Q: What does r2SCAN+rVV10 give for the reaction Hf(MeCp)2Me(OMe) → Hf(MeCp)2(OMe)* + Me* (Hf(MeCp)2Me(OMe) = methoxo(methyl)bis(methylcyclopentadienyl)hafnium) at a full inhibitor layer of acetic acid (bound by AcOH → C2H3O2* + ½ H2; 7.6 per nm²), less one molecule per cell, on clean Ru(0001) (in-plane cell area 1.57 nm²) (remark: not checked against measurements; a surface atom is drawn up, over an unknown barrier; from a constrained structure, not a true saddle; the inhibitors move aside, over an unknown barrier)?
A: The apparent activation energy relative to the separated reactants is 3.83 eV, the ΔE‡ (from the adsorbed state) is 4.45 eV and the increase in TS energy caused by the inhibitor, relative to the uninhibited surface, each at its best site is 5.54 eV.

Q: What does PBEsol ΔSCF on r2SCAN+rVV10 geometries give for an O atom (in CH3O; bonded to C, and to Si of the surface) of reacted SiPh(OMe)3 (split into C8H11O2Si (on O) and CH3O (on Si)) on dried amorphous SiO2, with strained, exposed Si and 1.4 free OH per nm² (coverage 0.69 per nm²) (remark: not checked against measurements; one small patch, and a learned potential made the glass; the surface is metastable, as it has a lower form; other products may be lower)?
A: The core-level O 1s binding-energy shift (relative to O bonded to C and Si in gaseous SiPh(OMe)3) is -0.32 eV.

Q: What does HSE06 ΔSCF on r2SCAN geometries give for Y replacing Hf (YHf) in ordered Hf0.5Zr0.5O2 in Pc (polar orthorhombic phase, Hf and Zr in alternate (001) planes, charge -1, atom: Zr with 7 O at 2.04 to 2.31 Å, 3.7 Å from the defect) (remark: such values missed their lab check, which had only other elements)?
A: The Zr 3d core-level binding energy shift from the defect-free crystal is -0.26 eV.

Task: estimate the transition-state theory on optB88-vdW//r2SCAN+rVV10 result for 1,3-dimethylimidazol-2-ylidene adsorbed on clean Cu(111) (in-plane cell area 0.88 nm²) (remark: not checked against measurements).
Answer: Arrhenius desorption activation energy of the intact molecule at 250 °C 1.45 eV, log10 of the rate coefficient for molecular desorption in s⁻¹ at 150 °C 0.0, log10 of the rate coefficient for molecular desorption in s⁻¹ at 250 °C 3.3, log10 of the rate coefficient for molecular desorption in s⁻¹ at 350 °C 5.5 and log10 of the rate coefficient for molecular desorption in s⁻¹ at 450 °C 7.1

Task: estimate the DFT (r2SCAN) result for a Ga atom (neighbours O at 1.78, 1.82, 1.88 and 1.88 Å; nearest metal Ga at 2.98 Å; 4.59 Å from the defect) at an O vacancy (charge +1; the missing O was bonded to 2 Ga and 1 Zn; nearest metals Ga at 1.9 Å, Ga at 1.9 Å, Zn at 2.6 Å, Ga at 3.1 Å and Ga at 3.3 Å) in amorphous Ga-Zn oxide (Ga:Zn = 5:1) (remark: not checked against measurements; a learned potential made the glass; this method's Ga and In couplings were 30 to 70% too small in two measured radicals; the isotropic part lacks core polarization; this form is never the stable one in HSE06).
Answer: ⁶⁹Ga isotropic HFC constant 59.1 MHz, gallium-69 principal hyperfine value of least magnitude 55.2 MHz, ⁶⁹Ga HFC tensor principal value of intermediate magnitude 55.9 MHz and gallium-69 principal hyperfine parameter A of largest magnitude 66.2 MHz

Q: What does r2SCAN + Landauer transport give for Cl at the (221)[1-10] Σ9 STGB of fcc Ir (on Ir sites, solute coverage 2.25 atoms/nm²) (remark: this method missed its lab check on pure metals' clean boundaries; may not be converged)?
A: The solute-induced increase in specific grain boundary resistance is 0.076 fΩ m², the RA is 0.710 fΩ m², the ⟨R⟩, average electron reflection probability is 58.2 % and the Landauer conductance per unit cross-sectional area is 0.8194 ×10¹⁵ S/m².

Q: What does r2SCAN+rVV10 give for the reaction Al-O + H2O → Al-OH + H-O of one molecule with one Al-O bond in amorphous HfAl2O5 (at one 1.77 Å bond picked as typical, with the attacked Al bonded to 4 O, and the leaving O to 2 Al and 1 Hf at angles of 113° and 142° to the bond) (remark: a learned potential made the glass; other bonds change too; the attacked bond doesn't fully break)?
A: The ZPVE contribution to the reaction energy ΔEr (w.r.t. the gas-phase reactant and guest-free glass) is 0.12 eV.

Task: estimate the rev-vdW-DF2 result for an adlayer of CH3C on W(110) (1.14 nm² cell).
Answer: integral formation energy per adsorbate at 0.9 nm⁻², CH4(g)/H2(g) references 0.43 eV, integral formation energy per adsorbate at 3.5 nm⁻², CH4(g)/H2(g) references 0.37 eV, integral formation energy per adsorbate at 5.3 nm⁻², CH4(g)/H2(g) references 0.60 eV, integral formation energy per adsorbate at 7.0 nm⁻², CH4(g)/H2(g) references 0.68 eV, integral formation energy per adsorbate at 8.8 nm⁻², CH4(g)/H2(g) references 0.90 eV and integral formation energy per adsorbate at 9.7 nm⁻², CH4(g)/H2(g) references 1.07 eV

Q: What does B2GP-PLYP-D3(BJ)//ωB97X-D3(BJ) give for vapor-phase Rh(C2H4)(CO) splitting into neutral Rh(C2H4) and CO fragments (remark: not checked against measurements)?
A: The BDE at 0 K is 1.86 eV.

Task: estimate the ωB97M-V//ωB97X-D3(BJ) result for loss of neutral CO from W(CO)2(NH3)⁻ to form W(CO)(NH3)⁻ in the gas phase (remark: not checked against measurements; spin-contaminated).
Answer: E_diss at 0 K 2.10 eV

Task: estimate the r2SCAN molecular dynamics result for a PKA on the Si sublattice of Si in Fd-3m (PKA coordinated by 4 Si, 144-atom supercell, 0 K, recoil direction [-1 -0.32 -0.49], 54° from the direction to a bonded neighbor, impact parameter 0.6 Å with the Si atom 4.5 Å ahead, single trajectory, PKA energy 15.7 eV).
Answer: E_pot(t = 3.26 fs) − E_pot(perfect crystal) 0.66 eV, E_pot(t = 5.49 fs) − E_pot(perfect crystal) 1.61 eV, E_pot(t = 7.8 fs) − E_pot(perfect crystal) 2.66 eV, E_pot(t = 11.46 fs) − E_pot(perfect crystal) 3.89 eV, E_pot(t = 16.64 fs) − E_pot(perfect crystal) 4.68 eV and E_pot(t = 25.01 fs) − E_pot(perfect crystal) 6.85 eV

Task: estimate the HSE06 on r2SCAN geometries result for an O atom (bonded to 1 In and 2 Zn; 2.59 Å from the defect) at interstitial H (charge +1; as a hydroxyl; nearest metals Zn at 2.4 Å, In at 2.5 Å, Zn at 2.6 Å, Ga at 3.3 Å and Ga at 3.7 Å) in low-density non-crystalline InGaZnO4 (mass density 4.75 g/cm³) (remark: such values missed their lab check; a learned potential made the glass).
Answer: ¹⁷O quadrupole coupling constant (C_Q) 4.94 MHz